Calculated properties

a mean-field microkinetic model on RPBE//rev-vdW-DF2 (worse than guessing on published processes) predicts that thermal ALD of ScSi on Sc/Si-terminated ScSi(010) (axes c < a < b) from ScCp3, then SiH2I2 (doses: 10 Pa for 2 s then 100 Pa for 10 s, with 5 s purges) (remark: this model missed its lab check; the model has no silicide that is richer in Si; the precursor already loosens a ligand as it lands; the model has no sink for the precursor's carbon, so any that stays limits growth; some by-products' volatility is assumed; self-limited growth, with solid SiC favoured) has a net Sc GPC at 400 °C of 0.32 atoms/nm².